Simulation summary

Hg3SSe2 (Cc), In atom occupying a Hg lattice site (site 3 of 3), 1/18 substitution / vdW-DF-cx (remark: doubtful: it includes the strain energy of another functional's geometry) / substitution energy -0.57 eV
Cs3KAg2Sb2 (Pm) / DFT (PBEsol) / GH 6.59 GPa / Young's modulus (Voigt–Reuss–Hill average) 17.42 GPa / Poisson's ratio (Voigt–Reuss–Hill average) 0.321 / longitudinal sound speed in the polycrystalline material 2.275 km s⁻¹ / transverse sound velocity vt of the polycrystalline aggregate 1.168 km s⁻¹ / Debye characteristic temperature from elastic data 115.3 K
Ta2BSe2, P atom occupying a Se lattice site in a sheet, 1/14 substitution / TASK (remark: doubtful) / work function φ 5.07 eV
YCuP, (11-20) film, about 8 Å thick (on the ordered crystal's own axes), with Co for the outermost Cu / HISS / net magnetization 0.11 Bohr magnetons per atom
Ti4NbCN4 (R3m), neutral Nb vacancy, 40-atom cell, from the pure elements / DFT (r2SCAN) (remark: doubtful) / formation energy 1.17 eV
CaGa4 (I4/mmm) / DFT (PBEsol) / DOS within ~0.2 eV of EF 0.205 states/eV per atom
Ti2WMoS8 (Pmm2), neutral missing S atom (next to 2 Mo and 1 Ti), 24-atom supercell, referenced to the pure elements / r²SCAN+SOC (remark: doubtful: it includes the strain energy of another functional's geometry) / formation energy 2.13 eV
PdNi2Al3(101) surface (P4/mmm), 13.8 Å slab / r²SCAN-L (remark: doubtful: it includes the strain energy of another functional's geometry) / surface energy σ 1.96 J/m^2
Y3Sb2S(11-20) surface (P-3m1), 12.5 Å slab / MVS / DOS within ~0.2 eV of EF 0.325 states/eV per atom
HfSc2MnRu2 (I4/mmm) / DFT (PBEsol) / formation energy -0.41 eV atom⁻¹
CaMgPt2Al2 (P-3m1), (10-10) surface, 15.2 Å film / MS-B86bl (remark: doubtful) / DOS within ~0.2 eV of EF 0.445 states/eV per atom
La5FeAg2 (Pbam) / HISS / DOS within ~0.4 eV of EF 0.881 states/eV per atom